{"compound": "KSnFI2", "space_group": "P21/m", "system": "two-dimensional (2D) nanosheet, 1 layer", "method": "r²SCAN+rVV10", "CBM depth below vacuum [eV]": 2.6}
{"compound": "K2AgAuTe2(11-20) slab", "space_group": "P-6m2", "system": "9.4 Å film", "method": "r²SCAN+D4+SOC", "CBM depth below vacuum [eV]": 2.5}
{"compound": "ordered InSe0.75S0.25", "system": "Ga_{In} (site 1 of 4) in a sheet, 25% Ga", "method": "PBEsol+D3(BJ)", "CBM depth below vacuum [eV]": 4.5}
{"compound": "eta-UO3(100) slab", "system": "10.4 Å film", "method": "HISS", "CBM depth below vacuum [eV]": 4.0}
{"compound": "ordered Sn0.5Ge0.5Te", "space_group": "Pmc21", "system": "two-dimensional (2D) nanosheet, 3 layers", "method": "MGGAC", "remark": "doubtful", "CBM depth below vacuum [eV]": 3.5}
{"compound": "Sr2TeBr2", "space_group": "R-3m", "system": "sheet, 1 layer", "method": "rVV10", "CBM depth below vacuum [eV]": 3.1}
{"compound": "SrSbO2Cl(010) slab", "space_group": "P21/m", "system": "4.2 Å film", "method": "SCAN+rVV10", "CBM depth below vacuum [eV]": 3.0}
{"compound": "Hf2SnSe6", "space_group": "P-31m", "system": "two-dimensional (2D) nanosheet, 3 layers", "method": "HSE06+D3", "CBM depth below vacuum [eV]": 5.6}
{"compound": "Ba2V2O7(110) slab", "space_group": "C2/m", "system": "18.5 Å film", "method": "DFT (PBEsol)", "CBM depth below vacuum [eV]": 2.4}
{"compound": "Ag2GeSSe2(010) slab", "space_group": "Cmc21", "system": "7.1 Å film", "method": "DFT (PBEsol)", "CBM depth below vacuum [eV]": 4.5}
{"compound": "GaS(001) slab", "space_group": "Pnnm", "system": "10.9 Å film", "method": "DFT (LDA)", "CBM depth below vacuum [eV]": 4.4}
{"compound": "BiGaTeO6(11-20) slab", "space_group": "P312", "system": "10.4 Å film", "method": "DFT (PBEsol)", "CBM depth below vacuum [eV]": 5.1}